Calculated properties

Compound  System  Functional  Remark  d_min(Mo–Cl) [angstrom]  Distance from Mo to its farthest bonded Cl neighbor [angstrom]  Minimum Mo–Si bond distance to the substrate [angstrom]  Longest Mo–Si(surf) bond length [angstrom]  Minimum Mo–Ti bond distance to the substrate [angstrom]  Longest Mo–Ti(surf) bond length [angstrom]
clean (001) face of TiSi2 in the C54 structure  Mo atom (in Cl3Mo; bonded to 3 Cl, and to 2 Si and 2 Ti of the surface) of reacted MoCl5 (split into Cl3Mo (on Si and Ti) and 2 × Cl (on Ti)), at a coverage of 0.64/nm²  r2SCAN+rVV10  the thin slab distorts; the surface is metastable, as it has a lower form; may be in another magnetic state; other products may be lower  2.35  2.45  2.38  2.52  3.04  3.08